Formula	Space group	Case	Theory	Result	measured
GaSb	Pa-3	-	PET-OMAD-S (machine-learned potential)	volume 26.0 Å3/atom	-
Ba2SnTiO6	Fm-3m	-2% (001) biaxial strain	PBE	D_calc 6.645 g/cm3; average distance from each atom to its closest neighbor 2.158 Å; shortest O–neighbor distance in the first coordination shell 1.955 Å; largest O–ligand distance in the first coordination shell 2.129 Å; (001) out-of-plane strain 1.496 %	-
Al3B3N4P2	Amm2	-	PBE+D3(BJ)	electronic density of states near the Fermi level (within about 0.4 eV) 0.163 states/eV per atom	-
β-Ge3N4	P63/m	-	r2SCAN	theoretical bandgap energy 2.51 eV	-
TaW	Cmmm	-	PBEsol	electronic density of states near the Fermi level (within about 0.2 eV) 0.755 states/eV per atom; avg. Fermi velocity v_F 6.286 10⁵ m/s	-
CoFe	Cmmm	-	PBE	electronic density of states near the Fermi level (within about 0.2 eV) 0.861 states/eV per atom; avg. Fermi velocity v_F 3.599 10⁵ m/s; DOS spin polarization near E_F -61.35 %; maximum atom-resolved spin moment 2.531 μ_B	Fe0.5Co0.5 (B2, Pm-3m): ordered moment 3 μB (for Fe, ordered alloy, approximate value, polarised neutron diffraction)
Pt3Cd3In2	Pmm2	cell parameters taken from Pt3Cd3Ge2	PBEsol	average distance from each atom to its closest neighbor 2.710 Å; average distance from the In site to the atoms in its nearest-neighbour shell 2.782 Å	-
Pb2RuGeO6	I4/m	-	MACE-MPA-0 (machine-learned potential)	volume 12.4 Å3/atom	-